{"compound": "free-standing brookite TiO2 nanosheet with (001) faces and 6 cation layers", "system": "5 adsorbed H2O per face per 50 Å² surface unit cell, indices based on a 9.2 × 5.4 × 5.1 Å unit cell", "method": "r²SCAN+rVV10", "remark": "not checked against measurements; these methods wrongly put other TiO2 phases below rutile", "energy with respect to bulk rutile (P42/mnm) and gas-phase H2O at 0 K [meV per cation]": -136.2, "energy of the parent bulk crystal relative to bulk rutile (P42/mnm) [meV per cation]": -15.8}